When the RuMo (112̄0) surface (space group R3̄m) (6.9 Å thin film) is calculated with DFT (PBE), the average nearest-neighbor distance ⟨dNN⟩ is 2.617 Å, the film thickness (nucleus to nucleus) is 5.252 Å and the closest atom–atom distance is 2.569 Å.
We ran DFT (PBEsol) on the (11-20) surface of In3Ga2P3As2 (space group R3m) (6.1 Å film) and found that its average nearest-neighbor distance ⟨dNN⟩ is 2.444 Å, its film thickness (nucleus to nucleus) is 4.904 Å and its closest atom–atom distance is 2.313 Å.
When the Al₂Pd₃ (1 1 0) surface (space group I4/mmm) (8.7 Å thin film) is calculated with DFT (PBE), the average nearest-neighbor distance ⟨dNN⟩ is 2.528 Å, the film thickness (nucleus to nucleus) is 6.603 Å and the closest atom–atom distance is 2.460 Å.
When a (112̄0)-oriented film of ordered Cd₀.₅Hg₀.₅S (roughly 8 Å in thickness, a {110} face of the cubic parent, outermost sulfur substituted with tellurium) is calculated with DFT (PBE), the average nearest-neighbor distance ⟨dNN⟩ is 2.578 Å, the vertical height h between the lowest and highest atoms is 7.697 Å and the nearest-neighbor distance between a substituted site and the rest of the film is 2.761 Å.